Computed values

3C-silicon carbide in F-43m, cubic, Cd_Si center, charge +1, 3 unpaired electrons, no free-carrier scattering, 1e20 defects/cm³ / r2SCAN + T-matrix and Boltzmann transport (remark: this method missed its lab check on dopants that give free carriers; the defect's scattering is probably a little low; leaves out scattering by the defect's spin or reorientation; may not be converged in the phonon mesh) / lattice thermal conductivity at 300 K with defect scattering from force-constant changes only: 268 W/(m K)
diamond (carbon), Ti_i center, neutral, 1e20 defects/cm³ / PBEsol (partly with r2SCAN force constants) + T-matrix and Boltzmann transport (remark: the same calculation in r2SCAN missed its lab check; from a small supercell, whose images affect the defect strongly) / κL (300 K, massless defect, IFC perturbation only): 733 W/(m K)
gallium nitride, Cu_Ga center, charge -1, 1 unpaired electron, no free-carrier scattering, 1e20 defects/cm³, averaged over directions / HSE06 (partly with r2SCAN force constants) + T-matrix and Boltzmann transport (remark: the same calculation in r2SCAN missed its lab check on dopants that give free carriers; the defect's scattering is probably a little low; leaves out scattering by the defect's spin or reorientation) / 300 K lattice thermal conductivity with phonon MFPs boundary-limited to 20 nm: 16.5 W/(m K) / 300 K lattice thermal conductivity with phonon MFPs boundary-limited to 100 nm: 33.9 W/(m K) / 300 K lattice thermal conductivity with phonon MFPs boundary-limited to 1000 nm: 52.2 W/(m K)
indium gallium zinc oxide in R3m, rhombohedral, Mg_i center, ordered model, charge +2, no free-carrier scattering, 1e20 defects/cm³, averaged over directions / PBEsol (partly with r2SCAN force constants) + T-matrix and Boltzmann transport (remark: the same calculation in r2SCAN missed its lab check on dopants that give free carriers; the defect's scattering is probably a little low; the real, disordered material conducts heat much less well) / 300 K lattice thermal conductivity with phonon MFPs boundary-limited to 20 nm: 4.33 W/(m K) / 300 K lattice thermal conductivity with phonon MFPs boundary-limited to 100 nm: 7.19 W/(m K) / 300 K lattice thermal conductivity with phonon MFPs boundary-limited to 1000 nm: 12.5 W/(m K)
α-gallium oxide in R-3c, rhombohedral, Hf_Ga center, charge +1, no free-carrier scattering, 1e20 defects/cm³, averaged over directions / HSE06 (partly with r2SCAN force constants) + T-matrix and Boltzmann transport (remark: the same calculation in r2SCAN missed its lab check on dopants that give free carriers) / κL (300 K, defect mass perturbation only): 12.9 W/(m K)
aluminum arsenide, Sb_Al center, charge +2, no free-carrier scattering, 1e20 defects/cm³ / r2SCAN + T-matrix and Boltzmann transport (remark: this method missed its lab check on dopants that give free carriers) / κL (300 K, defect mass perturbation only): 41.0 W/(m K)
magnesium oxide, H_O center, charge +1, no free-carrier scattering, 1e20 defects/cm³ / PBEsol (partly with r2SCAN force constants) + T-matrix and Boltzmann transport (remark: the same calculation in r2SCAN missed its lab check on dopants that give free carriers; the defect's scattering is probably a little low) / 300 K lattice thermal conductivity with phonon MFPs boundary-limited to 20 nm: 18.3 W/(m K) / 300 K lattice thermal conductivity with phonon MFPs boundary-limited to 100 nm: 29.7 W/(m K) / 300 K lattice thermal conductivity with phonon MFPs boundary-limited to 1000 nm: 40.2 W/(m K)
beta-silicon nitride in P63/m, hexagonal, Zn_i center, charge +2, no free-carrier scattering, averaged over directions / r2SCAN + T-matrix and Boltzmann transport (remark: this method missed its lab check on dopants that give free carriers; the defect's scattering is probably a little low; this method makes the pure crystal's conductivity far too high; rough, as an atom is too loosely held to be harmonic) / κL at 300 K with 1 × 10¹⁷ defects/cm³: 205 W/(m K) / phonon heat conductivity for 1 × 10¹⁸ defects per cubic centimetre at 300 K: 202 W/(m K) / κ_lat(300 K) at a defect concentration of 1×10¹⁹ cm⁻³: 187 W/(m K) / 300 K lattice thermal conductivity at a defect density of 1E20 cm-3: 131 W/(m K) / phonon thermal conductivity at 300 K and a defect density of 1 × 10²¹ cm⁻³: 51.0 W/(m K)
indium phosphide, Ti_In center, charge +1, no free-carrier scattering, 1e20 defects/cm³ / PBEsol (partly with r2SCAN force constants) + T-matrix and Boltzmann transport (remark: the same calculation in r2SCAN missed its lab check on dopants that give free carriers; the defect's scattering is probably a little low) / 300 K lattice thermal conductivity with phonon MFPs boundary-limited to 20 nm: 3.40 W/(m K) / 300 K lattice thermal conductivity with phonon MFPs boundary-limited to 100 nm: 6.99 W/(m K) / 300 K lattice thermal conductivity with phonon MFPs boundary-limited to 1000 nm: 13.2 W/(m K)
wurtzite AlN in P63mc, Pt on Al's site, neutral, 3 unpaired electrons, 1e20 defects/cm³ / HSE06 (partly with r2SCAN force constants) + T-matrix and Boltzmann transport (remark: the same calculation in r2SCAN missed its lab check; leaves out scattering by the defect's spin or reorientation) / κ_lat perpendicular to c at 300 K: 119 W/(m K) / κph(300 K) along c: 128 W/(m K)
zinc-blende GeSi in F-43m, interstitial P, ordered model, charge +1, no free-carrier scattering, 1e20 defects/cm³ / PBEsol (partly with r2SCAN force constants) + T-matrix and Boltzmann transport (remark: the same calculation in r2SCAN missed its lab check on dopants that give free carriers; from a small supercell, whose images affect the defect strongly; the real, disordered material conducts heat much less well; the force constants are rough) / 300 K lattice thermal conductivity with phonon MFPs boundary-limited to 20 nm: 6.56 W/(m K) / 300 K lattice thermal conductivity with phonon MFPs boundary-limited to 100 nm: 12.2 W/(m K) / 300 K lattice thermal conductivity with phonon MFPs boundary-limited to 1000 nm: 22.9 W/(m K)
alpha-alumina in R-3c, rhombohedral, As_Al center, charge +2, no free-carrier scattering, averaged over directions / r2SCAN + T-matrix and Boltzmann transport (remark: this method missed its lab check on dopants that give free carriers; the defect's scattering is probably a little low) / κL at 300 K with 1 × 10¹⁷ defects/cm³: 39.5 W/(m K) / phonon heat conductivity for 1 × 10¹⁸ defects per cubic centimetre at 300 K: 39.4 W/(m K) / κ_lat(300 K) at a defect concentration of 1×10¹⁹ cm⁻³: 38.6 W/(m K) / 300 K lattice thermal conductivity at a defect density of 1E20 cm-3: 32.7 W/(m K) / phonon thermal conductivity at 300 K and a defect density of 1 × 10²¹ cm⁻³: 19.2 W/(m K)